compound	symmetry	case	theory	remark	¹⁷O A-tensor eigenvalue of smallest magnitude [MHz]	intermediate-magnitude principal value of the ¹⁷O hyperfine tensor [MHz]	¹⁷O principal hyperfine coupling constant (largest in magnitude) [MHz]	core-polarisation term of the isotropic ¹⁷O HFCC [MHz]
monoclinic gallia	-	Pt-for-Ga substitution, charge 0, spin 1/2, on the Ga site with 6 O at a mean 2.00 Å, about C1 symmetry, nucleus: O with 3 Ga at 1.89 to 2.11 Å and 1 Pt at 2.06 Å, 2.06 Å from the atom with the most spin	hybrid DFT (HSE06)	-	-9.55	-9.74	-18.4	1.66
theta-Al2O3	C2/m	F on O's site next to F on O's site, charge +1, spin 1/2, on the O site with 3 Al at a mean 1.83 Å and the O site with 3 Al at a mean 1.79 Å, about C1 symmetry, nucleus: O with 3 Al at 1.76 to 1.88 Å, 3.07 Å from the atom with the most spin	hybrid DFT (HSE06)	this charge is never the stable one	-28.0	-28.1	-40.9	2.84
zircon (ZrSiO4)	-	complex of H in an interstitial position and a F-for-O substitution, charge +1, spin 1/2, about C1 symmetry, nucleus: O with 1 Si at 1.61 Å and 2 Zr at 2.12 to 2.20 Å, 2.12 Å from the atom with the most spin	hybrid DFT (HSE06)	this charge is never the stable one	0.38	9.36	9.84	1.42
rutile SnO2	P42/mnm	Ga on Sn's site next to Ta on Sn's site, charge +1, spin 1/2, about Cs symmetry, nucleus: O with 1 Ga at 2.16 Å and 2 Sn at 2.19 to 2.21 Å, with the most spin	hybrid DFT (HSE06)	-	78.5	79.3	-317	114
hexagonal La2O3	P-3m1	Bi on La's site, charge +1, spin 1/2, about C3v symmetry, nucleus: O with 1 Bi at 2.14 Å and 3 La at 2.48 to 2.61 Å, with the most spin, mean of 3 alike	hybrid DFT (HSE06)	this charge is never the stable one	-0.69	-1.44	-96.6	27.4
m-hafnium dioxide	-	complex of Cu in an interstitial position and an Y-for-Hf substitution, charge -1, spin 1/2, about C1 symmetry, nucleus: O with 4 Hf at 2.10 to 2.32 Å, 2.88 Å from the atom with the most spin	hybrid DFT (HSE06)	this charge is never the stable one	-8.19	-8.32	-31.1	5.63
zinc(II) oxide	-	Bi-for-Zn substitution, charge +2, spin 1/2, about C3v symmetry, nucleus: O with 4 Zn at 1.93 to 1.98 Å, 5.3 Å from the atom with the most spin, mean of 3 alike	hybrid DFT (HSE06)	-	-2.05	-2.06	-4.10	0.47
zinc-blende Si0.5Ge0.5	-	complex of O in an interstitial position and F in an interstitial position, an ordered alloy, charge 0, spin 1/2, about Cs symmetry, nucleus: O with 1 Si at 1.62 Å and 1 Ge at 1.86 Å, part of the defect, 2.61 Å from the atom with the most spin	hybrid DFT (HSE06)	this charge is never the stable one; sensitive to the k-mesh	-53.6	-53.8	-69.8	3.17
ordered Hf0.5Zr0.5O2	Pc, #7	complex of a Ti-for-Hf substitution and a Mg-for-Hf substitution, polar orthorhombic phase, Hf and Zr in alternate (001) planes, charge -1, spin 1/2, about C1 symmetry, nucleus: O with 2 Zr at 2.04 to 2.15 Å and 1 Hf at 2.15 Å, 2.81 Å from the atom with the most spin	hybrid DFT (HSE06)	this charge is never the stable one	-0.89	-0.98	-13.3	3.22
α-quartz SiO2	P3221	F on O's site next to S on O's site, charge 0, spin 1/2, about C1 symmetry, nucleus: O with 2 Si at 1.61 Å, 5.04 Å from the atom with the most spin	hybrid DFT (HSE06)	this charge is never the stable one	-2.98	-2.99	-4.47	0.28
tetragonal germanium oxide	-	complex of an Al-for-Ge substitution and an Al-for-Ge substitution, charge -1, spin 1/2, about Cs symmetry, nucleus: O with 2 Ge at 1.85 to 1.87 Å and 1 Al at 1.91 Å, 2.67 Å from the atom with the most spin, mean of 2 alike	hybrid DFT (HSE06)	-	-0.26	-0.34	-15.0	3.85
monoclinic zirconium oxide	-	complex of an O monovacancy and a Si-for-Zr substitution, charge -1, spin 1/2, on the O site with 3 Zr at a mean 2.09 Å, about C1 symmetry, nucleus: O with 3 Zr at 2.06 to 2.15 Å, 2.95 Å from the atom with the most spin	hybrid DFT (HSE06)	-	-11.2	-11.3	-14.7	0.49
anatase (titania)	-	Ni-for-Ti substitution, charge -2, spin 1, about D2d symmetry, nucleus: O with 2 Ti at 1.86 to 1.87 Å and 1 Ni at 2.09 Å, 2.09 Å from the atom with the most spin, mean of 2 alike	hybrid DFT (HSE06)	-	-13.4	-13.7	-27.0	2.92
bixbyite indium sesquioxide	-	complex of F in an interstitial position and a Mg-for-In substitution, charge -1, spin 1/2, on the In site with 6 O at a mean 2.18 Å, about C1 symmetry, nucleus: O with 3 In at 2.12 to 2.18 Å and 1 Mg at 2.19 Å, 2.61 Å from the atom with the most spin	hybrid DFT (HSE06)	a lower, rearranged state exists	-6.47	-6.54	-41.1	9.71
cubic yttrium(III) oxide	Ia-3, #206	complex of H in an interstitial position and a Zr-for-Y substitution, charge -1, spin 1/2, on the Y site with 6 O at a mean 2.28 Å, about C1 symmetry, nucleus: O with 1 Zr at 2.15 Å and 3 Y at 2.26 to 2.36 Å, 2.15 Å from the atom with the most spin	hybrid DFT (HSE06)	-	-3.80	-3.92	-15.4	2.04